compound	system	theory	remark	result
SiO2(101) surface (α-cristobalite) bearing 4.9 OH/nm² as single silanols	reaction O-SiMe3* + SiH2(NEt2)2 → O-SiH2(NEt2)* + SiMe3(NEt2) (inhibitor's displacement; following O-H* + SiMe3(NMe2) → O-SiMe3* + HNMe2; the grafted Si is bonded to one O of the surface), in-plane supercell area 1.63 nm²	HSE06-D3(BJ)//r2SCAN+rVV10	not checked against measurements; a higher saddle may lie on the way	activation energy with respect to the adsorbed reactant 2.50 eV; saddle-point energy relative to the separated reactants 1.43 eV; ΔE‡_rev (adsorbed products) 2.05 eV; overall reaction barrier, maximum energy rise from any state to a subsequent state, including product desorption 2.50 eV
(2×1)-reconstructed Si(100) with each dimer capped by one NH2 and one H (NH2 groups all on the same side of the row)	reaction NH2* + BuSH → SBu* + NH3 (BuSH = butanethiol), in-plane cell area 1.18 nm²	ωB97M-V//r2SCAN+rVV10	r2SCAN+rVV10 missed its lab check on barriers	energy barrier with respect to the adsorbed state 0.60 eV; ETS − E(separated reactants) 0.03 eV
H-covered Si0.5Ge0.5(001)-2×1, coherently strained to Si (−2.0% in-plane strain)	reaction H* + H* → H2(g) (recombinative desorption) at the two atoms of one dimer (Si-H and Ge-H), in-plane supercell area 2.36 nm²	RPBE//r2SCAN+rVV10	r2SCAN+rVV10 missed its lab check on barriers; a higher saddle may lie on the way; one random arrangement of the alloy; other bonds change too; the surface rearranged as it relaxed	reaction barrier 2.01 eV; ΔE‡_rev (adsorbed products) 0.73 eV